Simulation summary

compound & symmetry & system & functional & result \\
\hline
Ta5TiC6 & C2/m & -3% biaxial strain in the (001) plane & PET-MAD-S 1.6 (machine-learned potential) & E$_{strain}$ 26.57 meV atom⁻¹; average in-plane stress (σ$_{xx}$ + σ$_{yy}$)/2 (tensile > 0) -13.82 GPa \\
Si$_{5}$Ge$_{3}$ & P$\bar{4}$3m & ε_[110] = -0.75%, uniaxial & PBEsol & E$_{strain}$ 0.557 meV atom⁻¹; uniaxial stress σ (positive in tension) -1.115 GPa \\
WMoN$_{2}$ & P3m1 & ε$_{biax}$ = -2% in the (0001) plane & PET-OMat-S (machine-learned potential) & E$_{strain}$ 20.07 meV atom⁻¹; average in-plane stress (σ$_{xx}$ + σ$_{yy}$)/2 (tensile > 0) -16.19 GPa \\
HfZr3O8 & Amm2 & +1.8% shear strain between [001] and [010] & PET-OMat-S (machine-learned potential) & E$_{strain}$ 0.163 meV atom⁻¹; tangential stress 0.277 GPa \\
Zn$_{2}$SnGeO$_{6}$ & R3 & under biaxial strain of +2.25% in the (0001) plane, other dimensions fixed & MACE-MPA-0 (machine-learned potential) & E$_{strain}$ 13.60 meV atom⁻¹; average in-plane stress (σ$_{xx}$ + σ$_{yy}$)/2 (tensile > 0) 8.130 GPa \\
Bi$_{2}$Te & P$\bar{3}$m1 & under biaxial strain of +1.5% in the (0001) plane, other dimensions fixed & PBE+D3 & E$_{strain}$ 4.050 meV atom⁻¹; average in-plane stress (σ$_{xx}$ + σ$_{yy}$)/2 (tensile > 0) 1.241 GPa \\
SnZrO3 & R3m & +1% biaxial strain in the (0001) plane, other dimensions held & PBE+D3(BJ)-ATM & E$_{strain}$ 3.006 meV atom⁻¹; average in-plane stress (σ$_{xx}$ + σ$_{yy}$)/2 (tensile > 0) 3.202 GPa \\
silicon-III & - & ε$_{biax}$ = -2% in the (001) plane & PET-OMAD-S (machine-learned potential) & E$_{strain}$ 7.312 meV atom⁻¹; average in-plane stress (σ$_{xx}$ + σ$_{yy}$)/2 (tensile > 0) -3.307 GPa \\